First-principles data

[GGA-PBEsol] MgRuIn2 in Cmcm, Ag substituting for Ru, 1 in 6: density of states within about 0.4 eV of the Fermi level = 0.478 states/eV per atom
[r²SCAN] Ag7Cu2 in C2/m, No. 12 (remark: doubtful): density of states within about 0.4 eV of the Fermi level = 0.249 states/eV per atom
[GGA-PBEsol] Pd2Si in P31m, Sn substituting for Pd (4-fold site), 1 in 18: density of states within about 0.4 eV of the Fermi level = 0.253 states/eV per atom
[GGA-PBEsol] V2HfMoO8 in Cmm2, No. 35: density of states within about 0.4 eV of the Fermi level = 0.463 states/eV per atom, spin polarisation near the Fermi level = 31.20 %, shear modulus (Hill average) = 107.7 GPa, Young's modulus (Hill average) = 281.5 GPa, largest spin moment on one atom = 1.014 μB, Poisson's ratio (Hill average) = 0.307
[HSE12] TiPdNi2Ge2 in P4mm, No. 99, point defect Ga(Ge) (next to 4 Ni, 4 Pd and 1 Ti), sublattice concentration 1/8: density of states within about 0.4 eV of the Fermi level = 0.292 states/eV per atom, spin polarisation near the Fermi level = 4.80 %, net spin moment of the cell = 8.798 μB, largest spin moment on one atom = 0.985 μB
[HSE03] Ti2TaSi5Ge in P1: density of states within about 0.4 eV of the Fermi level = 0.259 states/eV per atom, energy of mixing from Ti2TaGe6 and Ti2TaSi6 in the C222 structure = 9.352 meV/atom
[r2SCAN+D3(BJ)] Zr2TiV3N8 in Cm, No. 8: density of states within about 0.4 eV of the Fermi level = 0.405 states/eV per atom
[GGA-PBEsol] Ti5Al2N3 in R-3m, No. 166, neutral point defect Ti(i), supercell of 40 atoms: density of states within about 0.4 eV of the Fermi level = 0.497 states/eV per atom
[r2SCAN+rVV10+SOC] Hf2Nb2CN3 in P4/mmm, neutral C vacancy, 32-atom cell: density of states within about 0.4 eV of the Fermi level = 0.376 states/eV per atom
[r²SCAN] Co3Pd4Ni in P-6m2, No. 187, point defect Ag(Pd) (site 2 of 2), Ag doping level: 25%: density of states within about 0.4 eV of the Fermi level = 0.902 states/eV per atom, spin polarisation near the Fermi level = -67.29 %, net spin moment of the cell = 7.576 μB, largest spin moment on one atom = 2.157 μB
[MS-PBEl] A15 Mo3Ir: density of states within about 0.4 eV of the Fermi level = 1.066 states/eV per atom
[MGGAC] Y3RhPd2In2Sn in Cm, No. 8, neutral point defect V(Y) (site 2 of 2), supercell of 27 atoms: density of states within about 0.4 eV of the Fermi level = 0.627 states/eV per atom
[MS-B86bl] MgHfCu4 in F-43m, Pd substituting for Cu, 1 in 16: density of states within about 0.4 eV of the Fermi level = 0.454 states/eV per atom
[GGA-PBEsol] HfNb4MoN6 in R3, O substituting for N (site 1 of 2), 1 in 24: density of states within about 0.4 eV of the Fermi level = 0.205 states/eV per atom
[GGA-PBEsol] ZrNiAuAl in P-6m2, No. 187, neutral point defect V(Au), supercell of 32 atoms: density of states within about 0.4 eV of the Fermi level = 0.555 states/eV per atom
[r²SCAN] TiNi3Si4 in Pmc21, No. 26, neutral point defect V(Ni) (8-fold site), supercell of 32 atoms: density of states within about 0.4 eV of the Fermi level = 0.409 states/eV per atom